| compound | space group | case | theory | remark | calculated electronic band gap [eV] | experiment |
|---|---|---|---|---|---|---|
| trigonal CdGa2GeO6 | P-3m1 | - | DFT (LDA) | - | 0.0 | - |
| tetragonal IrPt4 | I4/m | - | SCAN | - | 0.0 | - |
| tetragonal In2Al | I4/mcm | - | HSEsol | - | 0.0 | - |
| tetragonal InBN2 | P-4m2 | (110) biaxial strain, ε∥ = +1.5%, ε⊥ = 0 | TPSSh | - | 1.3 | - |
| K3AlP2 | Ibam | +2.4% biaxial strain in the (001) plane | DFT-HSE06 | - | 1.4 | - |
| triclinic TaNbTiSnS8 | P-1 | - | vdW-DF-cx | - | 0.0 | - |
| orthorhombic ordered Mg0.2Zn0.8Se0.2Te0.8 | Imm2 | uniaxially strained by -2.4% along [001] | DFT-r2SCAN | - | 1.9 | - |
| tetragonal ordered KCaP0.5As0.5 | P4mm | - | r²SCANh | - | 2.4 | - |
| tetragonal ordered AuBr0.5I0.5 | P-421m | uniaxially strained by +0.5% along [110] | DD-r²SCANH+SOC | - | 2.7 | - |
| AlN | Fm-3m | -2.4% biaxial strain in the (001) plane | DFT-HSE06 | - | 6.0 | unstrained AlN (wurtzite, P63mc): band gap 6.2 eV (300 K, direct) |
| KCdClBr2 | P21/m | on the lattice of RbCdClBr2 | DFT-HSE06 | - | 4.1 | - |
| VAu | P21/m | - | optB88-vdW | - | 0.0 | - |
| rhombohedral ordered CdS0.2Se0.2Te0.6 | R3m | - | r²SCAN+rVV10 | - | 0.5 | - |
| stannite Cu2HgSnSe4 | I-42m | - | HISS | - | 0.8 | band gap 0.17 eV (tetragonal) |
| trigonal HfMoSe3Te | P3m1 | - | DFT-HSE06 | - | 0.0 | - |
| trigonal AgAlTe2 | P3m1 | - | LC-ωPBE | - | 4.8 | AgAlTe2 (chalcopyrite, I-42d): band gap 2.2 eV |
| Ga3AlP2Sb2 | Pmm2 | - | evGW@r²SCAN | - | 1.1 | - |
| orthorhombic Ta2O5 | Cmmm | relaxed from Cmmm | r²SCAN0 | - | 4.7 | Ta2O5 (phase not stated): band gap 4.0 eV (n-type) |
| Ga3AlSb2As2 | Fmm2 | - | DFT (LDA) | doubtful: the gap is so narrow that the bands may be crossed or inverted | 0.1 | - |
| CsC2O2 | C2/m | +1.2% uniaxial strain along [010] | N12-SX | - | 4.3 | - |
| In3AlO6 | R3 | - | DFT-HSE06 | - | 3.5 | - |
| stannite Ag2CdSnSe4 | - | under biaxial strain of +1.5% in the (110) plane | MS2 | - | 0.0 | - |
| trigonal Na2HfF6 | P-31m | - | DFT-HSE06 | - | 9.8 | - |
| Cd3Zn2Se2Te3 | R3m | +0.75% biaxial strain in the (0001) plane | r²SCAN+D3(BJ) | - | 0.9 | - |
| rhombohedral SrHfO3 | R-3 | at the lattice parameters of CaHfO3 | SOGGA11 | - | 5.4 | unstrained SrHfO3 (cubic perovskite, Pm-3m): band gap 6.1 eV |
| InS | Pnnm | - | DFT-HSE06 | doubtful: the result may owe much to the strain of another method's geometry | 2.2 | band gap 2.07 eV (orthorhombic, 4.2 K) |
| trigonal CaCd2Sb2 | P-3m1 | at a pressure of 6 GPa | GLLB-SC | - | 0.6 | - |
| rhombohedral CsAuF6 | R-3 | - | PBEsol+D3(BJ) | - | 2.3 | - |
| In2TeS4 | C2/m | -2.25% biaxial strain in the (001) plane, other dimensions held | rVV10 | - | 0.7 | - |
| CdHgZn2Se4 | P-42m | - | PBE0 | - | 1.9 | - |
| monoclinic TaNiSi | C2/m | - | HSE03 | - | 0.0 | - |
| orthorhombic Nb5Al | Cmmm | - | TM | - | 0.0 | - |